adsorbate-free Cu(110), etch step CH3Cl(g) → CH3 (on 2 Cu) + Cl (on 2 Cu) (CH3Cl breaking its C-Cl bond), 1.08 nm² supercell by r²SCAN+rVV10 (remark: a structure isn't fully relaxed) => Bader charge of the reacting Cu at the TS 0.17 e, Bader charge of the reacting C at the TS -0.06 e, Bader charge of the reacting Cl at the TS -0.46 e